First-principles data

When the BN/BiI3 vdW heterojunction is calculated with r²SCAN+rVV10, the adhesion energy is 11.8 meV/Å², the interlayer distance is 3.60 Å and the interface dipole energy is -0.103 eV.
We ran r²SCAN+rVV10 on rhombohedral RbPrSe2(10-11) covered by orthorhombic Sb2Se3(101) and found that its work per unit area to separate the interface into two free surfaces is 0.454 J/m^2, its closest atomic contact across the interface is 2.57 Å and its interface dipole potential is 1.68 eV.
When CaNaSi2 [Cmcm] is calculated with r²SCAN, the formation energy is -0.3 eV/atom.
We ran r²SCAN+rVV10 on orthorhombic CaZrO3(010) covered by orthorhombic Ir3Si4(100) and found that its closest atomic contact across the interface is 1.68 Å and its interface dipole potential is 1.57 eV.
We ran r²SCAN+rVV10 with HSE06 band edges on a hexagonal MoTe2(0001)/tetragonal Zr3GeO8(101) heterostructure and found that its hole barrier from MoTe2 into Zr3GeO8 is 1.89 eV and its electron barrier from Zr3GeO8 into MoTe2 is -2.62 eV.
When a cubic Y2O3(110)/cubic MgS(100) heterostructure is calculated with r²SCAN+rVV10 with HSE06 band edges, the hole barrier from Y2O3 into MgS is -2.33 eV and the electron barrier from MgS into Y2O3 is -0.490 eV.
We ran r²SCAN+rVV10 on monoclinic HfO2(111) covered by tetragonal AlInAs2(100) [zincblende (110)] and found that its work per unit area to separate the interface into two free surfaces is 1.15 J/m^2, its closest atomic contact across the interface is 1.84 Å and its interface dipole potential is 1.09 eV.
We ran r²SCAN+rVV10 on the TiO2(100) (rutile type)–Ta(110) interface and found that its interfacial distance is 1.36 Å.
When hexagonal Mg(0001) covered by hcp Er(0001) is calculated with r²SCAN+rVV10, the work per unit area to separate the interface into two free surfaces is 1.92 J/m^2, the closest atomic contact across the interface is 3.10 Å and the Φ(Er) − Φ(Mg) is -0.488 eV.
We ran r²SCAN with HSE06 band edges on MoSc in contact with amorphous ZrO2 (remark: a learned potential made the glass; doubtful) and found that its p-SBH is 4.30 eV.
When the scheelite-type CaMoO4(112)–Rh(111) interface is calculated with r²SCAN+rVV10 (remark: this method failed a lab check: a work of adhesion's change between two substrates), the reversible work per unit area to separate the interface into two free surfaces is 0.920 J/m^2, the min(W_sep, 2γ_metal) is 0.916 J/m^2 and the contact angle θ is 131 degrees.
When Pnma IrSi(101) on I41/amd BaCu2O2(112) is calculated with r²SCAN+rVV10 with HSE06 band edges (remark: this method failed a lab check: a barrier's change between two metals on one substrate), the n-SBH is 0.961 eV and the p-SBH is 1.62 eV.
When cubic Si(111) covered by orthorhombic SrGa2Te4(110), coincidence cell 2 is calculated with r²SCAN+rVV10, the closest atomic contact across the interface is 2.44 Å.
When a bilayer of AuTeI is calculated with r²SCAN+rVV10 (remark: this method failed a lab check: normal stiffness), the layer-breathing force constant per unit area (K_z) is 34.1 GPa/nm.
When a tetragonal Fe2B(001)/SiO2(001) (P41212) stack is calculated with r²SCAN+rVV10 with HSE06 band edges (remark: this method failed a lab check: a barrier's change between two metals on one substrate), the n-SBH is 2.55 eV and the p-SBH is 5.00 eV.
We ran r²SCAN+rVV10 on Im-3m Ra(110) on P63/mmc Ti(10-11) and found that its work per unit area to separate the interface into two free surfaces is 1.59 J/m^2, its closest atomic contact across the interface is 3.17 Å and its Φ(Ra) − Φ(Ti) is -1.69 eV.